DFT results

At the r2SCAN with HSE06 band edges level, a Zn dopant on a C site (Zn_C) in 4H-CSi (Wyckoff 2b site, 4-fold coordinated by Si, mean neighbour distance 1.88 Å) (remark: a charge may not be stable; an unsure finite-size correction; the host's gap may be too narrow) shows a transition level above valence band (+4/+3) of 0.25 eV and a transition level below conduction band (+4/+3) of 2.89 eV. According to r2SCAN+rVV10+SOC, a vacancy of S beside a vacancy of S in the same plane in free-standing monolayer SnS (puckered) (remark: the same atoms are lower as another defect; one charge is never the lowest in HSE06 (negative U); such values missed their lab check) has a transition level above valence band (+1/0) of 0.50 eV, a transition level below conduction band (+1/0) of 1.28 eV and a transition level relative to the vacuum level (+1/0) of -4.46 eV. At the dielectric-dependent range-separated hybrid r2SCAN level, Si-site Sn in free-standing WSi2N4 single layer (remark: such values missed their lab check) shows a transition level above valence band (0/-1) of 1.11 eV, a transition level below conduction band (0/-1) of 2.15 eV and a transition level relative to the vacuum level (0/-1) of -4.68 eV. According to dielectric-dependent range-separated hybrid r2SCAN, OH on Se's site in free-standing monolayer 1T-ZrSe2 (remark: a shallow level, mostly set by the cell's size; depends on the cell's size; one charge is never the lowest in HSE06 (negative U); such values missed their lab check) has a transition level above valence band (+1/0) of 1.32 eV, a transition level below conduction band (+1/0) of 0.50 eV and a transition level relative to the vacuum level (+1/0) of -5.18 eV. At the HISS level, a N substitutional (N_Ge) in Ge (total magnetization (μB): 0 for q = +1, 1 for q = 0) (remark: this method missed its lab check) shows a transition level above valence band (+1/0) of 0.55 eV and a transition level below conduction band (+1/0) of 0.52 eV. According to DD-RSH-CAM, a Na dopant on a Zr site (Na_Zr) in ferroelectric orthorhombic O2Zr has a transition level above valence band (0/-1) of 1.76 eV, a transition level below conduction band (0/-1) of 4.71 eV, a transition level above valence band (-1/-3) of 2.19 eV and a transition level below conduction band (-1/-3) of 4.27 eV. At the G0W0 from r2SCAN + r2SCAN+rVV10 relaxation energies level, interstitial Ni in As2Se3 (C2/m) (remark: a lower state may be missing; less sure for a partly filled d or f shell; a charge may not be stable; not converged with the cell's size; not checked against measurements) shows a transition level above valence band (+1/0) of 0.40 eV. At the r²SCAN level, the vacancy–F complex (Vac_Ge–F_i) in zinc-blende Si0.5Ge0.5 (F-43m, cubic) (alloy with ordered site occupancy, spin-only moment 0 μ_B at charge state +1, 1 μ_B at charge state 0) (remark: the same atoms are lower as another defect; one charge is never the lowest (negative U); one charge would lose its carrier to a band; this method missed its lab check) shows a transition level above valence band (+1/0) of -0.02 eV and a transition level below conduction band (+1/0) of 0.79 eV. According to HSE06, an O self-interstitial (O_i) in monoclinic HfO2 (P21/c, monoclinic) (energetically preferred configuration in each charge state) (remark: not checked against measurements) has a transition level above valence band (+1/0) of 0.94 eV, a pressure coefficient of the transition level's height above the valence band (+1/0) of -22 meV/GPa and a pressure coefficient of the transition level's depth below the conduction band (+1/0) of 22 meV/GPa. At the r2SCAN with HSE06 band edges level, a Bi dopant on a Zr site (Bi_Zr) in O4SiZr (I41/amd, tetragonal) (remark: spin-orbit coupling matters here, and is left out; the host's gap may be too narrow; this method missed its lab check) shows a transition level above valence band (+1/0) of 1.78 eV, a transition level below conduction band (+1/0) of 4.67 eV, a transition level above valence band (0/-1) of 2.09 eV and a transition level below conduction band (0/-1) of 4.36 eV. According to r2SCAN+rVV10, N on As's site in free-standing monolayer arsenene (buckled honeycomb) (remark: such values missed their lab check) has a transition level above valence band (+1/0) of -0.48 eV, a transition level below conduction band (+1/0) of 2.40 eV and a transition level relative to the vacuum level (+1/0) of -6.14 eV. According to HSE06, P_Se in a puckered SnSe single layer without substrate (remark: depends on the cell's size; such values missed their lab check) has a transition level above valence band (+1/0) of 0.25 eV, a transition level below conduction band (+1/0) of 1.35 eV and a transition level relative to the vacuum level (+1/0) of -4.52 eV. According to rev-vdW-DF2, vacancy–substitutional complex V_S–Sn_W in a freestanding 2H-WS2 sheet (remark: such values missed their lab check) has a transition level above valence band (-1/-2) of 2.01 eV, a transition level below conduction band (-1/-2) of -0.14 eV and a transition level relative to the vacuum level (-1/-2) of -3.92 eV. At the DD-RSH-CAM level, Mg on C's site in C (Fd-3m) shows a transition level above valence band (+1/0) of 1.56 eV, a transition level below conduction band (+1/0) of 4.00 eV, a transition level above valence band (0/-1) of 2.26 eV, a transition level below conduction band (0/-1) of 3.29 eV, a transition level above valence band (-1/-2) of 3.14 eV and a transition level below conduction band (-1/-2) of 2.42 eV. At the r2SCAN+rVV10 with HSE06 band edges level, a Ta dopant on an In site (Ta_In) in InSb (remark: an unsure finite-size correction; spin-orbit coupling matters here, and is left out; less sure for a partly filled d or f shell; a charge may not be stable; this method missed its lab check) shows a transition level above valence band (+2/+1) of 0.02 eV, a transition level below conduction band (+2/+1) of 0.34 eV, a transition level above valence band (+1/0) of 0.22 eV and a transition level below conduction band (+1/0) of 0.14 eV. At the r²SCAN level, a Ge dopant on a N site (Ge_N) in AlN (total magnetization (μB): 3 for q = +2, 2 for q = +1) (remark: this method missed its lab check) shows a transition level above valence band (+2/+1) of 1.22 eV and a transition level below conduction band (+2/+1) of 3.68 eV.